Simulation summary

Formula & System & Method & Remark & Result \\
\hline
Co(0001) (clean surface) & surface Co atom (bonded to 9 Co, and to Mo of the adsorbate; 0.1 Å below the adsorbate-free surface's top heavy atom) beside the adsorbed product of the step MoO2Cl* → MoO2* + Cl* (earlier: MoO2Cl2 dissociates at its bond to Cl), surface concentration Γ = 1.19 nm⁻² & RPBE ΔSCF on r2SCAN+rVV10 geometries & its lab check passed, but had no case like this; the product may have lower forms; about the mean of a spin-split line & E_B(Co 2p3/2) − E_B(substrate Co 2p3/2) 0.11 eV \\
CoSi2(111) (bare, Si-Co-Si termination) & surface Co atom (bonded to 7 Si, and to O of the adsorbate; 0.5 Å below the adsorbate-free surface's top heavy atom; one of 2 alike) beside intact adsorbed O3, surface concentration Γ = 0.91 nm⁻² & PBEsol ΔSCF on r2SCAN+rVV10 geometries & its lab check passed, but had no case like this; at best metastable, as a reacted form is lower & E_B(Co 2p3/2) − E_B(substrate Co 2p3/2) -0.21 eV \\
bare Si(100), with buckled dimers (p(2×2)) & Co atom (bonded to 3 C and N, and to Si of the surface) of intact adsorbed Co(CO)3(NO), coverage 0.85 per nm² & r2SCAN ΔSCF on r2SCAN+rVV10 geometries & not checked against measurements; less sure for a transition metal in a compound & Co 2p3/2 BE relative to that of Co coordinated to N and 3 C in Co(CO)3(NO) vapor -2.50 eV; initial-state part of the Co 2p3/2 shift (relative to Co bonded to N and 3 C in gaseous Co(CO)3(NO)) -0.07 eV; final-state (screening) part of the Co 2p3/2 shift (relative to Co bonded to N and 3 C in gaseous Co(CO)3(NO)) -2.43 eV \\
bare RuAl(110) & Co atom (bonded to 5 C and Co) of intact adsorbed dicobalt hexacarbonyl tert-butylacetylene, coverage 1.00 per nm² & r2SCAN ΔSCF on r2SCAN+rVV10 geometries & not checked against measurements; at best metastable, as a reacted form is lower; less sure for a transition metal in a compound & core-level Co 2p3/2 binding-energy shift (relative to Co bonded to 5 C and Co in gaseous CCTBA, after adding the adsorbate-free surface's work function) -2.11 eV; initial-state part of the Co 2p3/2 shift (relative to Co bonded to 5 C and Co in gaseous CCTBA, after adding the adsorbate-free surface's work function) -0.07 eV; final-state (screening) part of the Co 2p3/2 shift (relative to Co bonded to 5 C and Co in gaseous CCTBA, after adding the adsorbate-free surface's work function) -2.04 eV \\